PtPd2Cu9 (I4/mmm) (I4/mmm order with 67% unlike pairs) was studied in N12 (remark: doubtful: it includes the strain energy of another functional's geometry), where its ΔH_f equals -0.14 eV/atom.
Within r2SCAN, LiZrCoSi (F-43m) is found to have a ΔH_f of -0.56 eV/atom.
Within r2SCAN+rVV10, SnIn2SrO6 (R-3, #148) (remark: doubtful: it includes the strain energy of another functional's geometry) is found to have a ΔH_f of -2.18 eV/atom.
Within PBEsol, Bi2AcLi2Na (P-3m1, #164) is found to have a ΔH_f of -0.72 eV/atom.
Within vdW-DF2, Ni3Co4Pt3 (P3m1) is found to have a ΔH_f of 0.04 eV/atom.
InBAs2 (R3m) was studied in r2SCAN, where its ΔH_f equals 0.14 eV/atom.
beta-V2Zn2O7 (C2/m, #12) was studied in LAK (remark: doubtful: it includes the strain energy of another functional's geometry), where its ΔH_f equals -2.36 eV/atom.
Within PBEsol, InGa3Al4N8 (R3m) is found to have a ΔH_f of -0.94 eV/atom.
Within HSE06, TiCu3 (Fm-3m) (remark: doubtful: it includes the strain energy of another functional's geometry) is found to have a ΔH_f of 0.02 eV/atom.
TaZr2Te6 (C2/m, #12) was studied in OFR2 (remark: doubtful: it includes the strain energy of another functional's geometry), where its ΔH_f equals -0.77 eV/atom.
AlCu2AuMg4 (C2/m, #12) was studied in MS-B86bl (remark: doubtful: it includes the strain energy of another functional's geometry), where its ΔH_f equals -0.19 eV/atom.
Within r2SCAN, Ge2Zn2STe3 (P4/mmm, #123) is found to have a ΔH_f of -0.15 eV/atom.
In4YLa3 (P4/mmm, #123) was studied in MACE-MPA-0 (machine-learned potential), where its ΔH_f equals -0.53 eV/atom.
Within HSE06, kotulskite (PdTe) is found to have a ΔH_f of -0.48 eV/atom. Experimentally, it has a formation enthalpy of -37.7 kJ/mol (kotulskite, 298.15 K).
Within optB88-vdW, ordered TaTe1.25S0.75 (Cm, #8) (remark: doubtful: it includes the strain energy of another functional's geometry) is found to have a ΔH_f of -0.71 eV/atom.
C6H4BCl3N2S (C2/m) was studied in r2SCAN+D3(BJ), where its ΔH_f equals -0.29 eV/atom.
Within r2SCAN, Ti2Pt6B (Fm-3m) is found to have a ΔH_f of -0.64 eV/atom.
Ag2Au5Zr (I4/mmm, #139) was studied in MACE-MPA-0 (machine-learned potential), where its ΔH_f equals -0.21 eV/atom.
Within PET-OMat-S (machine-learned potential), WPbS2Se2 (P-3m1, #164) (remark: doubtful: it includes the strain energy of another functional's geometry) is found to have a ΔH_f of -0.04 eV/atom.
ordered Sn1.25Si0.75Pb (P3m1, #156) was studied in PBEsol, where its ΔH_f equals 0.27 eV/atom.
Nb3Hf3Ge2Si (P-62m, #189) was studied in PBEsol, where its ΔH_f equals -0.53 eV/atom.
Within SCAN, gamma-SnCu3 (Fm-3m, #225) is found to have a ΔH_f of 0.07 eV/atom. In experiments on SnCu3 (ε), the formation enthalpy is -30 kJ/mol.
In3S4 (R-3m, #166) was studied in vdW-DF-cx, where its ΔH_f equals -0.77 eV/atom.
Within rev-vdW-DF2, SnZnS3 (R-3, #148) is found to have a ΔH_f of -0.58 eV/atom.
Ga2In2NSb3 (R-3m, #166) was studied in optPBE-vdW, where its ΔH_f equals 0.22 eV/atom.
Within r2SCAN, GaCu2BaS4 (I-42m, #121) is found to have a ΔH_f of -0.99 eV/atom.
Zr2STe3 (Pm) was studied in HSE06 (remark: doubtful: it includes the strain energy of another functional's geometry), where its ΔH_f equals -1.22 eV/atom.
AgCr6Se8 (R-3, #148) was studied in SevenNet-l3i5 (machine-learned potential), where its ΔH_f equals -0.38 eV/atom.
Ni4Pt (Immm, #71) was studied in r2SCAN, where its ΔH_f equals -0.04 eV/atom.
MnCs2F4 (I4/mmm, #139) was studied in PBEsol, where its ΔH_f equals -2.54 eV/atom.
Within GAM, Hf2ZnAl (Pmmm) is found to have a ΔH_f of -0.21 eV/atom.
Within AM05, NiFe2Mn3 (P3m1, #156) (remark: doubtful: it includes the strain energy of another functional's geometry) is found to have a ΔH_f of 0.47 eV/atom.